Hf3Ta2Se8Te2 [P3m1] / PBE+D3(BJ) / calculated band gap 0.00 eV
4H-SiC, -1.6% biaxial strain in the (0001) plane / DFT (PBE) / m$_h$* (harmonic average over directions) 0.717 mₑ / elastic strain energy 10.99 meV per atom / average in-plane stress (σ$_{xx}$ + σ$_{yy}$)/2 (tensile > 0) -9.925 GPa [expt.: unstrained SiC (4H, P63mc): hole mass 1 m_e (density-of-states)]
IrW$_3$Ti$_4$Si$_8$ [Pm, monoclinic], +2% uniaxial strain along [010] / PET-MAD-S 1.6 (machine-learned potential) (remark: doubtful: it relaxed to a cell whose proportions differ from the given one's by over 8%) / elastic strain energy 1.169 meV per atom / stress along the uniaxial loading direction (positive for tension) 1.111 GPa
CoRu [P3m1, trigonal], -1% biaxial strain in the (0001) plane / DFT (PBEsol) / cell length a 2.588 Å / lattice parameter c 16.24 Å / crystal density 11.28 g/cm^3 / mean NN distance 2.497 Å / min. Co–1NN distance 2.424 Å / distance from cobalt to the furthest atom in its first coordination sphere 2.588 Å